Simulation summary

TiCl4 adsorbed on Si/Ti-terminated C54-TiSi2(131) (axes a < b < c) by rev-vdW-DF2 => ΔE_ZPE upon adsorption 0.01 eV, Bader net charge Q_ads -1.11 e, work function shift on adsorption at 1 adsorbate per 1.11 nm² 0.32 eV, highest harmonic vibrational frequency of the adsorbate 350 cm-1
otherwise H-terminated 4H-SiC(000-1) with bilayer steps, reaction CH3Cl(g) → CH3* + Cl* (dissociative adsorption; CH3 goes to the Si atom and Cl to the C atom) at an atom of a step's edge and the lower terrace's nearest (bare Si and bare C), surface supercell of 2.62 nm² by r2SCAN+rVV10 => C-Si bond length of the newly formed bond in the product 1.90 Å, Cl-C bond length of the newly formed bond in the product 1.83 Å
Cl on O's site in amorphous Ga2O3, at an O site originally bonded to Ga at 1.81 Å, Ga at 1.89 Å, Ga at 1.90 Å, Fermi level at the conduction band minimum, against ½Cl2 and ½O2 by DFT-r2SCAN (remark: a learned potential made the glass; not checked against measurements; one site in one model) => defect formation energy E^f[X^q] for q = +1 3.10 eV
aqueous conversion of [Ce(C5H7O2)(OH)(H2O)5]⁺ (dodecahedral, doublet, ligand bound by 2 carbonyl O) to [Ce(C5H7O2)(OH)(H2O)4]⁺ (pentagonal bipyramidal, doublet, ligand bound by 2 carbonyl O), balanced by liquid water; ligand, in any protonation state: acetylacetonate by LC-ωPBE-D3(BJ)/SMD//B3LYP-D4 with no outer waters (remark: not checked against measurements) => standard Gibbs energy change (ΔG°, 25 °C) -8.9 kJ/mol
CH3C(O)OH + cyclo-(OSiH2OSiH2OSiH2) → CH3C(O)OSiH2OSiH2OSiH2OH transition state (gas phase), singlet path; second reactant: a molecular model of a siloxane ring of three Si; surface modeled: silica by ωB97X-D3(BJ) => breaking H–O bond length 1.42 Å, Mayer bond order of the breaking H–O bond 0.31, breaking Si–O bond length 1.96 Å, Mayer bond order of the breaking Si–O bond 0.56, length of the forming H–O bond 1.05 Å, BO_Mayer(H–O) of the forming bond 0.71
interstitial H near the interface of amorphous Al2O3 on amorphous InGaZn4O7, 1.5 Å into the amorphous Al2O3 from interface 2, bonded to 1 O at charge +1, bonded to 2 In at charge -1 by TASK (remark: one site in one model; shallow levels aren't counted) => equilibrium charge state over the entire bandgap of amorphous InGaZn4O7 1 e
amorphous SiO2 with 4.1×10¹⁴ OH/cm², reaction [CHO2]* + HfCl4 → Cl* + [CHO2]HfCl3 at a full inhibitor layer of HCOOH (bound by HCOOH + OH* → CHO2* + H2O; 4.1 per nm²), lateral cell area 1.45 nm², under 10 Pa of gas by transition-state theory on r2SCAN+rVV10 (remark: not checked against measurements; from a constrained structure, not a true saddle; one patch of a glass that a learned potential made; the slab has a lower form; with estimated vibrations) => log₁₀ of the net reaction rate per surface site (s⁻¹) at 150 °C, side reactions ignored -3.0, log₁₀ of the net reaction rate per surface site (s⁻¹) at 250 °C, side reactions ignored -1.3, log₁₀ of the net reaction rate per surface site (s⁻¹) at 350 °C, side reactions ignored -1.2
the aqueous cleavage of the Si-C bond of Si(OH)3-C≡CH (a cluster model of a low-k film, as made or after a plasma) by OH⁻, 3 further explicit waters, etchant at 1 mol/L, associative path by B3LYP-D4/C-PCM (remark: this method missed its lab check) => Gibbs free energy increase at 25 °C between the two points that define the ωB97M-V barrier 74.8 kJ/mol
aqueous GaCl2(H2O)-NH2 + H3PO4 reaction (Ga–N cleavage, GaN cluster model), with 3 extra explicit water molecules and 1 M etchant, route where the new group first attaches to the metal by ωB97M-V/SMD//B3LYP-D4 (remark: this method missed its lab check; the change with temperature is unreliable; the metal has fewer neighbors than in many solids, so may react far more easily than its film; the metal may hold too few waters; ωB97M-V's barriers on metals are below measured ones) => ΔG‡(80 °C, largest rise from reactants or any earlier minimum) 63.9 kJ/mol, log10 of the reaction rate per bond in 1/s from the Eyring equation at 80 °C with 1 M etchant 3.4, ΔG‡(160 °C, largest rise from reactants or any earlier minimum) 81.4 kJ/mol, log10 of the reaction rate per bond in 1/s from the Eyring equation at 160 °C with 1 M etchant 3.1
gas-phase reaction ReCp(CO)2(N2) → ReCp(CO)2 + N2 by a collision-limit estimate on ωB97M-V//PBE0-D3(BJ) (remark: not checked against measurements) => log₁₀ of the upper-bound high-pressure-limit rate coefficient in s⁻¹ at 200 °C 2.5, log₁₀ of the upper-bound high-pressure-limit rate coefficient in s⁻¹ at 300 °C 5.1, log₁₀ of the upper-bound high-pressure-limit rate coefficient in s⁻¹ at 400 °C 6.9
bare tungsten(110), reaction Hthd → thd* + H* (by O-H scission; Hthd = 2,2,6,6-tetramethyl-3,5-heptanedione (enol)), supercell area of 1.48 nm² by rev-vdW-DF2//r2SCAN+rVV10 (remark: r2SCAN+rVV10 missed its lab check on barriers) => activation energy from the adsorbed state 0.92 eV, saddle-point energy relative to the isolated reactants -1.77 eV
amorphous oxide with a metal composition of In:Ga:Zn = 1:3:6, O atom (bonded to 3 Ga; 2.90 Å from the defect) at an O vacancy holding two H (charge +2; as one H on metal and a hydroxyl; the missing O was bonded to 1 Ga and 3 Zn; nearest metals Ga at 1.8 Å, Zn at 2.1 Å, Zn at 2.3 Å, Zn at 2.8 Å and Zn at 3.3 Å) by LAK on r2SCAN geometries (remark: such values missed their lab check; a learned potential made the glass; the structure isn't a minimum in HSE06) => ¹⁷O NMR quadrupolar coupling parameter C_Q 5.01 MHz